DFT results

formula	case	method	remark	result
freestanding (-111)-oriented monoclinic ZrO2 (P21/c) thin film with a thickness of 6 cation layers	2 H2O on each face, 1 Sr_Zr + 1 V_O per 44 Å² cell, dopants in the subsurface cation layer	r2SCAN+rVV10	not checked against measurements; sensitive to the arrangement of H	E_vac offset change vs. undoped film (dopant-side face − far face) -0.62 eV
freestanding (-111)-oriented monoclinic Hf0.5Zr0.5O2 (P21/c) thin film with a thickness of 6 cation layers	Hf and Zr in alternate planes, with 2 H2O taken up on each face, doped with 2 Gd for Hf and 1 O vacancy per 44 Å² cell, dopants in the second cation layer at the face with the higher vacuum level before doping	r2SCAN on r2SCAN+rVV10 geometries	not checked against measurements; sensitive to the arrangement of H	Δ(ΔE_vac) on doping (higher minus lower vacuum-level face of the undoped film) -0.43 eV
freestanding (-111)-oriented monoclinic HfO2 (P21/c) thin film with a thickness of 6 cation layers	with 2 H2O taken up on each face, doped with 1 Ti for Hf per 44 Å² cell, dopants in the second cation layer	r2SCAN on r2SCAN+rVV10 geometries	not checked against measurements; sensitive to the arrangement of H	E_vac offset change vs. undoped film (dopant-side face − far face) 0.21 eV
substrate-free Hf0.5Zr0.5O2 film with a thickness of 6 cation layers, cut parallel to the (001) plane of the polar Pca21 crystal	polar along c, Hf and Zr alternating plane by plane, 1×2 supercell, 2 OH⁻ added to the positive end and 2 H⁺ added to the negative end of the polarization, 1 Be replacing Hf and 1 missing O per 53 Å² cell, dopants placed in the middle layers	r2SCAN on r2SCAN+rVV10 geometries	not checked against measurements; the doped film is only metastable; includes a rearrangement of a face; sensitive to the arrangement of H; its sign can depend on which middle layer the dopants took	E_vac offset change vs. undoped film (P+ face minus P− face) 0.76 eV
a free-standing (001) film of 6 cation layers cut from polar orthorhombic (Pca21) Hf0.5Zr0.5O2	polar axis c, Hf and Zr in alternate planes, 1×2 cell, with 2 × (OH⁻ added on the positive face and H⁺ added on the negative face), doped with 1 Ca for Hf and 1 O vacancy per 53 Å² cell, dopants in the middle layers	PBEsol on r2SCAN+rVV10 geometries	not checked against measurements; includes a rearrangement of a face; sensitive to the arrangement of H; its sign can depend on which middle layer the dopants took	E_vac offset change vs. undoped film (P+ face minus P− face) -0.39 eV
freestanding (-111)-oriented monoclinic ZrO2 (P21/c) thin film with a thickness of 6 cation layers	with 2 H2O taken up on each face, doped with 1 Ge for Zr per 44 Å² cell, dopants in the outermost cation layer	LDA on r2SCAN+rVV10 geometries	not checked against measurements; sensitive to the arrangement of H	E_vac offset change vs. undoped film (dopant-side face − far face) -0.47 eV
a free-standing (101) film of 6 cation layers cut from tetragonal (P42/nmc) HfO2	indexed on a 3.6 × 3.6 × 5.2 Å cell, with 2 H2O taken up on each face, doped with 1 Al for Hf and 1 interstitial H per 45 Å² cell, dopants in the outermost cation layer at the face with the lower vacuum level before doping	r2SCAN+rVV10	not checked against measurements; the doped film is only metastable; sensitive to the arrangement of H	Δ(ΔE_vac) on doping (higher minus lower vacuum-level face of the undoped film) 0.26 eV
substrate-free ZrO2 film with a thickness of 6 cation layers, cut parallel to the (001) plane of the polar Pca21 crystal	polar axis along c, 1×2 supercell (53 Å²) with 2 OH⁻ adsorbed on the positive surface and 2 H⁺ on the negative surface, 2 Sm substituting for Zr and 1 oxygen vacancy, dopants in the outermost cation layer of the negative polar surface	r2SCAN+rVV10	not checked against measurements; sensitive to the arrangement of H	E_vac offset change vs. undoped film (P+ face minus P− face) -0.08 eV
unsupported w-GaN(0001) film (P6_3mc, 7 cation layers)	2×2 cell (35 Å²), OH⁻ on the +P face and H⁺ on the −P face, 3 each, 1 In-for-Ga substitution(s) in the middle layers	PBEsol on r2SCAN+rVV10 geometries	not checked against measurements; sensitive to the arrangement of H; its sign can depend on which middle layer the dopants took	E_vac offset change vs. undoped film (P+ face minus P− face) -0.10 eV
unsupported w-AlN(0001) film (P6_3mc, 7 cation layers)	2×2 supercell, 3 OH⁻ added on the face P points toward and 3 H⁺ on the opposite face, 1 substitutional Ga_Al per 33 Å² in the outermost cation layer of that opposite face	r2SCAN+rVV10	not checked against measurements; sensitive to the arrangement of H	E_vac offset change vs. undoped film (P+ face minus P− face) -0.03 eV
substrate-free Hf0.5Zr0.5O2 film with a thickness of 6 cation layers, cut parallel to the (001) plane of the polar Pca21 crystal	polar axis c, Hf and Zr in alternate planes, 1×2 cell, with 2 × (OH⁻ added on the positive face and H⁺ added on the negative face), doped with 1 N for O and 1 F for O per 53 Å² cell, dopants in the middle layers	PBEsol on r2SCAN+rVV10 geometries	not checked against measurements; sensitive to the arrangement of H; its sign can depend on which middle layer the dopants took	E_vac offset change vs. undoped film (P+ face minus P− face) -0.22 eV
t-Hf0.5Zr0.5O2 (101) slab in vacuum (P42/nmc, 6 cation layers)	indexed on a 3.6 × 3.6 × 5.2 Å cell, Hf and Zr in alternate planes, with 2 H2O taken up on each face, doped with 2 La for Hf and 1 O vacancy per 45 Å² cell, dopants in the second cation layer at the face with the higher vacuum level before doping	r2SCAN on r2SCAN+rVV10 geometries	not checked against measurements; sensitive to the arrangement of H	Δ(ΔE_vac) on doping (higher minus lower vacuum-level face of the undoped film) 0.61 eV